{"formula": "SiO2(101) (α-cristobalite, single SiOH: 4.9 nm⁻²)", "case": "C atom (in C12H15Hf; bonded to 3 H and C; one of 2 alike) of the adsorbed product of the step O-Hf(MeCp)2(OMe)* → O-HfH(MeCp)2* + H2C=O (earlier: Hf(MeCp)2Me(OMe) binds at O-H and loses Me as CH4), adsorbed at a surface density of 0.61 × 10¹⁴ per cm²", "xc": "HSE06 ΔSCF on r²SCAN+rVV10 geometries", "remark": "not checked against measurements; the product may have lower forms", "core-level C 1s binding-energy shift (relative to C bonded to 3 H and C in gaseous Hf(MeCp)2Me(OMe)) [eV]": 0.20}